ordered Mg0.5Cd0.5Sc4Zr [I4/mmm], +1.6% biaxial strain in (110), no Poisson relaxation / GGA-PBEsol / softest optical mode frequency at q = 0 (negative if unstable) 67.49 cm^-1
AlPSiSe [P3m1] / MACE-MPA-0+D3(BJ) (machine-learned potential) / softest optical mode frequency at q = 0 (negative if unstable) 73.50 cm^-1
MgSiPBi [I212121] / HSE06 / softest optical mode frequency at q = 0 (negative if unstable) 68.87 cm^-1
SrCu2O3 [Pmmn], uniaxial strain ε = -1.5% along [001] / GGA-PBEsol / softest optical mode frequency at q = 0 (negative if unstable) 33.92 cm^-1
Ir2CuZn [P4mm] / HSE06 / softest optical mode frequency at q = 0 (negative if unstable) 109.6 cm^-1
ordered Mg0.5Hg0.5Te [I-42d], under 1 GPa pressure / HSE06 / softest optical mode frequency at q = 0 (negative if unstable) 27.48 cm^-1
NbCuNi6 [Cmmm], -1% (001) biaxial strain / r²SCAN / softest optical mode frequency at q = 0 (negative if unstable) 95.82 cm^-1
Sc2Zr2CoNiZn2 [I4mm] / GGA-PBEsol / softest optical mode frequency at q = 0 (negative if unstable) 75.95 cm^-1
Ta3W2Cu [P4/mmm] / GGA-PBEsol / softest optical mode frequency at q = 0 (negative if unstable) 76.18 cm^-1
Hf2CO [I41/amd] / GGA-PBEsol / softest optical mode frequency at q = 0 (negative if unstable) 126.0 cm^-1 / 300 K lattice-scattering resistivity in the basal plane 13.90 uOhm cm / ρph(300 K) along c 32.02 uOhm cm / electron-phonon coupling parameter 0.629 / electronic MFP λe (T = 300 K) 6.378 nm
LaPtZn [P-6m2] / HSE06 / softest optical mode frequency at q = 0 (negative if unstable) 68.31 cm^-1
HfAl2Si [I4/mmm] / SevenNet-l3i5 (machine-learned potential) / softest optical mode frequency at q = 0 (negative if unstable) -66.04 cm^-1
GaBiSe4 [Cmmm] / r²SCAN / softest optical mode frequency at q = 0 (negative if unstable) -69.47 cm^-1
CsNa2TlCl4 [P2/m] / PET-OMat-S (machine-learned potential) / softest optical mode frequency at q = 0 (negative if unstable) 26.36 cm^-1
NiAs-type TiSe [P63/mmc], +1% biaxial strain in the (11-20) plane / GGA-PBEsol / softest optical mode frequency at q = 0 (negative if unstable) 170.2 cm^-1
NiAgIn4 [P4/mmm], under 6 GPa pressure / PET-OMat-S (machine-learned potential) / softest optical mode frequency at q = 0 (negative if unstable) 84.97 cm^-1
TlCu3O2 [P2], at 5 GPa / GGA-PBEsol / softest optical mode frequency at q = 0 (negative if unstable) 17.34 cm^-1
Pt3Ag5 [R-3m] / EAM (force field) / softest optical mode frequency at q = 0 (negative if unstable) 67.75 cm^-1
ordered Ga0.5Al0.5BAs2 [Amm2] / GGA-PBEsol / softest optical mode frequency at q = 0 (negative if unstable) 72.95 cm^-1
NaLuO2 [P63/mmc] / r²SCAN / softest optical mode frequency at q = 0 (negative if unstable) 33.79 cm^-1 / average electronic part of the relative permittivity 3.417 / n∞ (orientational average) 1.849 / birefringence (ne − no) -0.228
RuSn4P4 [P1] / r²SCAN / softest optical mode frequency at q = 0 (negative if unstable) 93.62 cm^-1
Cs6OTe2 [Fm-3m] / N12 / softest optical mode frequency at q = 0 (negative if unstable) 19.17 cm^-1 / average electronic part of the relative permittivity 4.546 / n∞ (orientational average) 2.132 / birefringence (ne − no) 0.000
La3YO [Pm-3m] / LDA / softest optical mode frequency at q = 0 (negative if unstable) 92.01 cm^-1
Tl3AsSe3 [R3m] / r²SCAN / softest optical mode frequency at q = 0 (negative if unstable) 18.88 cm^-1
Al2NP [R3m], under 5 GPa pressure / GGA-PBEsol / softest optical mode frequency at q = 0 (negative if unstable) 144.0 cm^-1
WMoIrCo [Pmmm], +1.2% biaxial strain in the (001) plane / HSE06 / softest optical mode frequency at q = 0 (negative if unstable) 117.8 cm^-1
Y2CuSn [P4/mmm] / r²SCAN / softest optical mode frequency at q = 0 (negative if unstable) 19.96 cm^-1
MgCd3Hg2S6 [P3m1], +1.6% uniaxial strain along [11-20], other dimensions held / GGA-PBEsol / softest optical mode frequency at q = 0 (negative if unstable) 22.20 cm^-1
PtCo4Pd [P2/m], lattice fixed to that of MnCo4Pd / r²SCAN / softest optical mode frequency at q = 0 (negative if unstable) 75.63 cm^-1
PtAuAl2 [Fm-3m] / EAM (force field) / softest optical mode frequency at q = 0 (negative if unstable) 77.40 cm^-1
Zn3CoN [P4/mmm], uniaxial strain ε = -1% along [001] / r²SCAN / softest optical mode frequency at q = 0 (negative if unstable) -122.2 cm^-1
MgSc2GeO6 [R3] / GGA-PBEsol / softest optical mode frequency at q = 0 (negative if unstable) 201.5 cm^-1 / average electronic part of the relative permittivity 4.342 / n∞ (orientational average) 2.084 / birefringence (ne − no) -0.057